Calculated properties

PBEsol run on BaCdBiH [P4/nmm], using the BaCdBiF cell parameters (remark: doubtful: the gap is so narrow that the bands may be crossed or inverted) finished: computed band-gap energy = 0.12 eV
PET-MAD-S 1.6 (machine-learned potential) run on BaSrAu2S2Cl2 [P4mm] finished: atomic volume = 24.6 Å³/atom
HSE06+D3 run on BiAsS3 [R3m] finished: computed minimum vertical band gap = 1.397 eV
HSE06 run on Mg2Cu [Fm-3m] (remark: doubtful: it includes the strain energy of another functional's geometry) finished: energy relative to the P-3m1 phase = -15.50 meV/atom